DFT results

Task: estimate the r²SCAN result for Eu2 Fe1 H2 N2 [I4/mmm].
Answer: ρ_calc 7.90 g/cm^3, ΔE vs. competing phases -69 meV atom⁻¹, cohesive energy Ec 4.14 eV per atom and density of states at the Fermi level 0.47 per eV per atom

Q: What does HSE give for K1 La1 Nb1 O5 Rb1 [P4/nmm]?
A: The theoretical electronic band gap is 5.14 eV.

Q: What does r²SCAN give for F5 Ge1 O2 P1 [C2]?
A: The ρ_calc is 2.95 g/cm^3, the ΔE vs. competing phases is -40 meV atom⁻¹ and the cohesive energy Ec is 4.46 eV per atom.

Task: estimate the r²SCAN result for CsNp2O7 [P4/nmm].
Answer: ρ_calc 6.45 g/cm^3, ΔE vs. competing phases 37 meV atom⁻¹ and cohesive energy Ec 5.63 eV per atom

Task: estimate the r²SCAN result for BaVNiAs2 [P4/nmm].
Answer: maximum magnetic moment on an individual atom 1.57 μ_B, saturation magnetisation μ_0M_s 0.00 T, magnitude of the spin polarisation P at the Fermi energy 0.0 % and FM stabilisation energy against the most favourable competing order -119 meV per magnetic atom

Task: estimate the the learned potential PET-OMat (on structures that it relaxed and DFT didn't) result for Na3VCl6 [P63/mcm] (ion: Na, by: vacancy).
Answer: sodium vacancy migration energy Em (machine-learning interatomic potential) 0.34 eV and ML-potential V_Na diffusion barrier E_mig for transport in all three directions 0.34 eV

Q: What does r2SCAN+U give for SrMn2O4 [Ama2]?
A: The ρ_calc is 5.25 g/cm^3 and the ΔE vs. competing phases is 39 meV atom⁻¹.

Task: estimate the r²SCAN result for Mg1 O6 Sr2 W1 [P2₁/c].
Answer: formation energy from the elements -3.02 eV per atom

Task: estimate the r2SCAN+U result for Co3Fe8O16 [P2/m].
Answer: maximum magnetic moment on an individual atom 3.96 μ_B, saturation magnetisation μ_0M_s 0.60 T and FM stabilisation energy against the most favourable competing order -249.2 meV per magnetic atom

Q: What does r²SCAN give for Al3 Be1 N5 Si1 [P1]?
A: The ρ_calc is 3.26 g/cm^3, the ΔE vs. competing phases is 26 meV atom⁻¹ and the cohesive energy Ec is 5.83 eV per atom.

Q: What does r²SCAN give for PbGeF8 [I41/amd]?
A: The F₂ release energy is 1.46 eV per molecule and the first-step weight loss due to F₂ release is 8.8 %.

Task: estimate the r2SCAN+U result for Co1 Ge2 O6 Sr1 [R-3].
Answer: formation energy from the elements -2.11 eV per atom

Q: What does r2SCAN+rVV10 give for rhombohedral AgBiSe₂ [R-3m]?
A: The net magnetic moment μ is 0.00 μB per atom.

Task: estimate the r2SCAN+U result for CrV2O5 [Cc].
Answer: ρ_calc 4.78 g/cm^3 and ΔE vs. competing phases -7 meV atom⁻¹

Task: estimate the r²SCAN result for Au1 Cu4 Tb1 [F-43m].
Answer: formation energy from the elements -0.35 eV per atom

Q: What does GGA-PBE give for NaAlSn2 [I-42d]?
A: The formation energy from the elements is -0.10 eV per atom.

Q: What does r2SCAN+D4 give for As3PO2S3 [P21/m]?
A: The net magnetic moment μ is 0.00 μB per atom.

Q: What does r2SCAN+rVV10 give for F3 Mn1 O4 Ti2 [Pmmm]?
A: The net magnetic moment μ is 0.40 μB per atom.

Q: What does HSEsol give for Ba2 H3 I1 [P-3m1]?
A: The volume is 22.7 Å^3/atom.

Q: What does r²SCAN give for F6 Pt1 Sn1 [R-3]?
A: The maximum magnetic moment on an individual atom is 1.37 μ_B, the saturation magnetisation μ_0M_s is 0.00 T and the FM stabilisation energy against the most favourable competing order is -8 meV per magnetic atom.

Task: estimate the r2SCAN+U result for Cl3 Cr1 Cs1 [C2/c].
Answer: ρ_calc 3.36 g/cm^3 and ΔE vs. competing phases -25 meV atom⁻¹

Task: estimate the r²SCAN result for Ca1 F6 Sr2 [P-3m1].
Answer: volume 15.3 Å^3/atom

Q: What does r²SCAN give for wurtzite AlN [P63mc]?
A: The ε∞ (r2SCAN) is 4.20.
As measured, AlN (P63mc) has an electronic permittivity of 4.6.

Q: What does r2SCAN+U, with Eu²⁺ and U = 5 eV give for Eu1 F3 La1 O1 [P4/nmm]?
A: The lowest-lying empty 4f level position calculated with r2SCAN + Hubbard U is 12.9 eV and the highest filled 4f level in r2SCAN+U is 2.1 eV.